{"formula": "K2PbBi2O6", "sg": "C2/m", "xc": "r2SCAN shifted to the HSE06 gap", "n(589 nm) nearly ⊥ ab": 2.03, "refractive index along the b axis at 589 nm": 2.22, "n(589 nm) at 5° from the a axis": 2.32}
{"formula": "C₃₂H₃₀N₂O₈", "sg": "P1, no. 1", "xc": "r2SCAN+rVV10 shifted to the HSE06 gap", "n(589 nm) at 26° from the a axis": 1.71, "589 nm refractive index for polarization 46° off the c-axis": 1.72, "589 nm refractive index along an indicatrix axis inclined at 37° to b": 1.97}
{"formula": "scheelite-type TcKO₄", "xc": "r2SCAN shifted to the HSE06 gap", "refractive index at 589 nm (E ⊥ c)": 1.98, "n_c(589 nm)": 1.97}
{"formula": "RuNiLaRaO₆", "sg": "I4̄, no. 82", "xc": "r2SCAN+U shifted to the HSE06 gap", "refractive index at 589 nm (E ⊥ c)": 2.62, "n_c(589 nm)": 2.63}
{"formula": "CrMnMgS₄", "sg": "C2/c, no. 15", "xc": "r2SCAN shifted to the HSE06 gap", "principal refractive index at 589 nm (axis close to the bc-plane normal)": 2.50, "589 nm refractive index for polarization 7° off the c-axis": 2.76, "refractive index along the b axis at 589 nm": 3.06}
{"formula": "InLi₂NaCl₆", "sg": "R3, no. 146", "xc": "r2SCAN shifted to the HSE06 gap", "refractive index at 589 nm (E ⊥ c)": 1.76, "n_c(589 nm)": 1.75}
{"formula": "NiAgSbS₃", "sg": "P2₁2₁2₁, no. 19", "xc": "r2SCAN shifted to the HSE06 gap", "real part of the refractive index for E ∥ a at 589 nm": 3.81, "refractive index along the b axis at 589 nm": 4.52, "n_c(589 nm)": 4.69}
{"formula": "C24H20Cl2O2", "sg": "P-1", "xc": "r2SCAN+rVV10 shifted to the HSE06 gap", "589 nm refractive index along an indicatrix axis inclined at 31° to b": 1.69, "n(589 nm) at 35° from the a axis": 1.90, "589 nm refractive index for polarization 16° off the c-axis": 2.03}
{"formula": "MnPF", "sg": "P-1", "xc": "r2SCAN shifted to the HSE06 gap", "589 nm refractive index for polarization 8° off the c-axis": 2.59, "589 nm refractive index along an indicatrix axis inclined at 23° to b": 3.04, "n(589 nm) at 36° from the a axis": 3.93}
{"formula": "Tl2SnO3", "sg": "Pnma", "xc": "r2SCAN shifted to the HSE06 gap", "real part of the refractive index for E ∥ a at 589 nm": 2.63, "refractive index along the b axis at 589 nm": 3.56, "n_c(589 nm)": 2.74}
{"formula": "Ga₅Y₃SiO₁₄", "sg": "P3, no. 143", "xc": "r2SCAN shifted to the HSE06 gap", "refractive index at 589 nm (E ⊥ c)": 1.86, "n_c(589 nm)": 1.88}
{"formula": "Cu₂Ba₂SeSF₂", "sg": "P4mm, no. 99", "xc": "r2SCAN shifted to the HSE06 gap", "refractive index at 589 nm (E ⊥ c)": 2.45, "n_c(589 nm)": 2.26}
{"formula": "RuCoY₂O₆", "sg": "P2₁/c, no. 14", "xc": "r2SCAN+U shifted to the HSE06 gap", "real part of the refractive index for E ∥ a at 589 nm": 2.38, "refractive index along the b axis at 589 nm": 2.51, "RI (λ = 589 nm, ⊥ ab plane)": 2.52}
{"formula": "TaBrCl₄", "sg": "P1̄, no. 2", "xc": "r2SCAN+rVV10 shifted to the HSE06 gap", "589 nm refractive index for polarization 40° off the c-axis": 2.09, "n(589 nm) at 46° from the a axis": 2.15, "589 nm refractive index along an indicatrix axis inclined at 25° to b": 2.21}
{"formula": "NiFrBr₃", "sg": "P6₃/mmc, no. 194", "xc": "r2SCAN+U+rVV10 shifted to the HSE06 gap", "refractive index at 589 nm (E ⊥ c)": 1.94, "n_c(589 nm)": 1.97}
{"formula": "AgRb₂Cl₃", "sg": "Pnma, no. 62", "xc": "r2SCAN+rVV10 shifted to the HSE06 gap", "real part of the refractive index for E ∥ a at 589 nm": 1.69, "refractive index along the b axis at 589 nm": 1.71, "n_c(589 nm)": 1.69}